DFT results

crystal & space group & case & theory & remark & result & experiment \\
\hline
Ru(0001) with 4.0 Cl per nm² on its terrace & - & etch step *RuCl + *Cl → RuCl2(g) (the Ru is an adatom, and takes Cl from the terrace), 1.01 nm² cell & r²SCAN+rVV10 & - & zero-point-energy contribution to the activation barrier -0.01 eV & - \\
LaRuGe & P4/nmm & r2SCAN structure & HSE06 + Boltzmann transport with a constant relaxation time & the same calculation in r2SCAN missed its lab check on Hall coefficients for a constant mean free path; a component's sign depends on the scattering that is assumed & ordinary low-field Hall coefficient R_H for B ∥ a at 295 K (negative for electrons) -0.147 ×10⁻¹⁰ m³/C; low-field ordinary Hall coefficient R_H at 295 K for B ∥ c 3.55 ×10⁻¹⁰ m³/C; orientation-averaged normal Hall coefficient at 295 K (low field, negative for n-type conduction) 1.08 ×10⁻¹⁰ m³/C & - \\
Ca5Au2 & C2/c & r2SCAN structure, axes b < c < a & LAK & - & average Fermi velocity 4.09 ×10⁵ m/s & - \\
W (110), bare & - & full inhibitor layer of tris(dimethylamino)(methyl)silane (bound by SiMe(NMe2)3 → SiC5H15N2* + C2H6N*), inhibitor coverage 1.3 nm⁻² (molecules), 1.48 nm² cell & RPBE//r²SCAN+rVV10 & r2SCAN+rVV10 missed its lab check on layers' densities and losses & mean energy of reaction per molecule 0.11 eV; reaction energy of re-inserting the least stable molecule into the layer 1.16 eV & - \\
gaseous MoS3 & - & name: molybdenum trisulfide & binary-encounter-Bethe (BEB) theory on Hartree-Fock orbitals with an ωB97M-V threshold & not checked against measurements; Hartree-Fock's electronic state may differ from DFT's & 70 eV total electron ionisation (EI) cross-section 15.4 Å²; 100 eV total electron ionisation (EI) cross-section 14.5 Å²; 200 eV total electron ionisation (EI) cross-section 10.9 Å²; 500 eV total electron ionisation (EI) cross-section 6.19 Å²; 1000 eV total electron ionisation (EI) cross-section 3.70 Å² & - \\
Si(100) (2×1) reconstructed surface with every dimer atom capped by one H & - & reaction SiMe3(NMe2) → SiMe3* + NMe2* (opening one of the surface's Si-Si bonds; SiMe3(NMe2) = (dimethylamino)trimethylsilane), 1.18 nm² surface unit cell, gas-phase pressure of 10 Pa & transition-state theory on rev-vdW-DF2//r²SCAN+rVV10 & this method missed its lab check on sticking probabilities; with estimated vibrations & log10 of the rate constant from the adsorbed state in s⁻¹ at 250 °C -9.0 & - \\
bare, unpassivated (101̄0) AlN & - & N atom (in C4H12NSi; bonded to 2 C and Si, and to Al of the surface) of reacted SiMe2(NMe2)2 (split into C4H12NSi (on Al and N) and C2H6N (on Al)), adsorbed at an areal density of 1.08/nm² & r²SCAN+rVV10 & other products may be lower & shortest N–C bond length 1.48 Å; distance from N to its farthest bonded C neighbor 1.49 Å; nitrogen–silicon bond length 1.90 Å; adsorbate–surface N–Al bond length 2.00 Å; vertical distance above the highest heavy atom of the adsorbate-free surface 1.8 Å & - \\
gas-phase reaction C2H4 → C2H2 + H2 & - & - & PBE0-D3(BJ) & not checked against measurements & enthalpy of reaction at 298 K 204.6 kJ mol⁻¹; entropy change of the reaction at 298 K and 1 bar 111 J/(mol K) & - \\
hydrogenated amorphous silicon carbonitride (SiCN:H) with 39% H (modelled as Si36N22C28H54) & - & reaction Si-N + H2O → Si-OH + H-N of one molecule with one Si-N bond, at one 1.77 Å bond picked as typical, with the attacked Si bonded to 1 N and 3 C, and the leaving N to 3 Si at angles of 113° and 119° to the bond, in the product & r²SCAN+rVV10 & the glass is a bond-switching model & net atomic charge on the attacked Si (Bader) 2.88 e; Bader charge on the leaving N atom -1.95 e; Bader effective charge of the O atom originating from the molecule -1.51 e; Bader charge on the transferred H atom 0.42 e & - \\
ε-NiIn & P6/mmm & - & RPBE & - & lattice constant a 5.3384 Å; c lattice constant 4.4319 Å & a = 5.2, c = 4.34 Å (ε, B35, phase stable below 840 C) \\
gaseous Fe(iPr-amd) & - & name: (N,N'-diisopropylacetamidinato)iron & binary-encounter-Bethe (BEB) theory on Hartree-Fock orbitals with an ωB97M-V threshold & not checked against measurements; Hartree-Fock's electronic state may differ from DFT's; a ground state's spin is unsure & maximum total ionisation cross section by electron impact 27.2 Å²; electron energy at the peak of the ionisation cross section 77 eV & - \\
gaseous CF3SH & - & name: trifluoromethanethiol & B2GP-PLYP-D3(BJ)//ωB97X-D3(BJ) & not checked against measurements & adiabatic EA (anion relaxes to weakly associated fragments) 0.90 eV; vertical detachment energy of the anion (weakly bound fragments) 2.66 eV & - \\
AlCpI adsorbed on Al/Rh-terminated RhAl(110) & - & - & rev-vdW-DF2 & some starts fell apart, so it may be short-lived & Al–I bond length in the adsorbate 2.53 Å & - \\
H interstitial in 4:2:3 (In:Ga:Zn) amorphous In-Ga-Zn oxide & - & - & HISS & a learned potential made the glass; not checked against measurements; some of its traps are shallow in r2SCAN, and may ionise in a larger cell & standard deviation among sites of the energy of the hydroxyl form with two neighbouring trapped electrons minus that of the hydride form in the -1 charge state 0.43 eV & - \\
wurtzite GaN & P63mc & Al on Ga's site next to a vacancy of Ga, charge 0, spin 3/2, about Cs symmetry, nucleus: Ga with 4 N at 1.91 to 1.96 Å, 3.83 Å from the atom with the most spin, mean of 2 alike & HSE06 & the isotropic part lacks core polarization & ⁶⁹Ga principal hyperfine coupling constant (smallest in magnitude) -29.8 MHz; ⁶⁹Ga A-tensor eigenvalue of intermediate magnitude -30.6 MHz; largest-magnitude principal value of the ⁶⁹Ga hyperfine tensor -31.3 MHz & - \\
amorphous organosilicate dielectric (SiCOH) with a CH₂ bridge fraction of 0.25 (model composition Si₃₂C₁₆O₄₈H₃₂) & - & one HF molecule, energetically preferred site in one glass model, centered 2.03 Å from the nearest atom of the unperturbed network, closest approach H–O at 1.55 Å, guest at rest & r²SCAN+rVV10 & the glass is a bond-switching model & net Bader charge on the molecule -0.06 e; bond length of the molecule 0.965 Å; Δr_max of the host atoms 0.16 Å; E_strain (glass) 0.06 eV & - \\
non-crystalline In–Ga–Zn oxide with [In]:[Ga]:[Zn] = 1:2:1 & - & In atom (neighbours O at 2.04, 2.16 and 2.16 Å; nearest metal Ga at 2.88 Å; 1.89 Å from the defect) with the most spin in its sphere at an O vacancy (charge +1; the missing O was bonded to 1 In, 1 Ga and 1 Zn; nearest metals In at 1.9 Å, Zn at 2.0 Å, Ga at 2.6 Å, Ga at 3.7 Å and Ga at 3.9 Å) & r2SCAN & a learned potential made the glass; this form is never the stable one in HSE06 & atomic s spin population ρ_s in the PAW sphere 0.182 electrons; p contribution to the atom's net spin in its projector augmented-wave (PAW) sphere 0.112 electrons; n_d↑ − n_d↓ in the atom's PAW sphere -0.007 electrons & - \\
amorphous In-Ga-Zn oxide (In:Ga:Zn = 2:1:3) & - & O atom (bonded to 2 In, 1 Ga and 1 Zn; 2.99 Å from the defect) at an O vacancy holding one H (charge +1; as H on metal; the missing O was bonded to 1 In, 2 Ga and 1 Zn; nearest metals Ga at 1.8 Å, Zn at 2.0 Å, Ga at 2.3 Å, In at 2.6 Å and In at 3.3 Å) & LAK on r²SCAN geometries & such values missed their lab check; a learned potential made the glass & ¹⁷O NMR quadrupolar coupling parameter C_Q 2.34 MHz & - \\
quartz (silicon dioxide) & P3₂21, #154 & nearest-neighbor N_O–Fᵢ pair, charge +1, spin 1/2, about C1 symmetry, nucleus: O with 2 Si at 1.58 to 1.64 Å, 2.63 Å from the atom with the most spin & HSE06 & - & l = 1 component of the spin population in the atom's PAW sphere 0.018 electrons & - \\
Li₂MgIn & Fm3̄m, #225 & - & RPBE & - & lattice constant a 6.819 Å & - \\
metal–ferroelectric–metal stack (P4mm BaTiO₃ (001) film, TiN (001) electrodes, short-circuited) & - & 16 cation planes thick, ending in TiO2 below and BaO above, rock-salt TiN strained to fit the film, abrupt single-domain model, polarized away from the top interface, planes counted from the interface that the polarization points away from & r²SCAN+rVV10 & not checked against measurements; the electrode is strained by up to 6.1% & g(E_F) for cation layer 13 0.0082 per eV per cation; g(E_F) for cation layer 14 0.66 per eV per cation; g(E_F) for cation layer 15 0.0073 per eV per cation; g(E_F) for cation layer 16 0.33 per eV per cation & - \\
Si₄O₅N₂ on (001)-oriented Si & - & O atom (bonded to 2 Si at 1.63 Å with an angle of 154°; 4.5 Å into the amorphous Si4O5N2 from the interface) in a stack & HSE06 & one small model of the interface & net charge on O from ground-state IAO population analysis -0.92 e & - \\
pristine (100) surface of TiN & - & Hf(NO3)4 adsorbed, 1.16 nm² supercell & transition-state theory on r²SCAN+rVV10 & not checked against measurements; a lower, reacted state exists; the adsorbed molecule has a nearly broken bond & E_a(molecular desorption, 250 °C) in the Arrhenius rate law 5.58 eV; log10 of the pre-exponential factor for molecular desorption in s⁻¹ at 250 °C 21.4; log10[k_des,mol (s⁻¹)] at 150 °C -45.2; log10[k_des,mol (s⁻¹)] at 250 °C -32.4; log10[k_des,mol (s⁻¹)] at 350 °C -23.8; log10[k_des,mol (s⁻¹)] at 450 °C -17.6 & - \\
boron nitride (BN) & F4̄3m, #216 & γ-line for a rigid shift of 1/6[112̄] on the (111) plane, glide set, p = 2×10²⁰ cm⁻³ & LDA on r²SCAN geometries & not checked against measurements & unstable SFE with out-of-plane relaxation only 3643 mJ/m²; γ-surface energy at the full slip vector, atoms relaxed only perpendicular to the slip plane 190 mJ/m² & - \\
gas-phase dissociative electron attachment e⁻ + GaMe3(NHMe2) → GaMe2(NHMe2) + CH3⁻ & - & - & B2GP-PLYP-D3(BJ)//ωB97X-D3(BJ) & not checked against measurements & thermochemical threshold at 0 K 3.37 eV & - \\
InGaZnO4 (R3m) with W on 25% of the Zn sites (3.1×10²¹ cm⁻³) & - & crystal with Ga and Zn in separate layers, periodic array of neutral dopants, at the undoped r2SCAN lattice, site symmetry m, no spin-orbit coupling & TASK on r²SCAN geometries & not checked against measurements; another form is close in energy, and other methods may prefer it; its carriers are neither clearly free nor bound & total moment μ_tot per dopant 3.14 μB; local magnetic moment of W 2.23 μB; magnetic moment on the nearest neighbors of W 0.08 μB & - \\
gas-phase reaction WOF4(OH2) → WOF4 + H2O & - & - & ωB97M-V//PBE0-D3(BJ) & this method missed its lab check & BDE_298 72.4 kJ mol⁻¹; Gibbs free energy change of the reaction at 298 K and 1 bar 35 kJ mol⁻¹; Gibbs free energy change of the reaction at 500 K and 1 bar 10 kJ mol⁻¹; Gibbs free energy change of the reaction at 700 K and 1 bar -15 kJ mol⁻¹ & - \\
AlMeCl2 adsorbed on bare Mo(110) & - & coverage 0.89 per nm², reacted: split into AlCH3 (on Mo) and 2 × Cl (on Mo), 2 Al-Cl bonds opened & rev-vdW-DF2 & the same calculation in r2SCAN+rVV10 missed its lab check; counts from the monomer, though the vapour can be largely dimers; other products may be lower & adsorption energy of the reacted state relative to the gas-phase molecule (negative if exothermic) -3.46 eV & - \\
C2H2 adsorbed on Ni(111) & - & - & detailed balance with unit sticking on rev-vdW-DF2 & this method missed its lab check on binding energies & log10 of the desorption rate constant in s⁻¹ at 200 °C -12.8; log10 of the desorption rate constant in s⁻¹ at 300 °C -7.6; log10 of the desorption rate constant in s⁻¹ at 400 °C -4.0 & - \\
the reaction MoH2Cp2* + H* → MoH2(Cp)* + CpH* on Si-terminated hexagonal MoSi2(10-11) & - & - & RPBE//rev-vdW-DF2 & DFT didn't follow the whole path & barrier height from the separately adsorbed reactants 1.58 eV & - \\
orthorhombic diruthenium trisilicide & - & - & rev-vdW-DF2 & - & nearest-neighbor Ru-Ru distance 2.874 Å; closest Ru-Si contact 2.330 Å; nearest-neighbor Si-Si distance 2.652 Å & - \\
aniline adsorbed on hydroxylated bixbyite In2O3(111), with 3.4 bridging OH per nm² & - & coverage 0.56 per nm², intact & RPBE-D3//r²SCAN+rVV10 & not checked against measurements; a bond of the surface opens & adsorption energy (negative if bound) -1.22 eV & - \\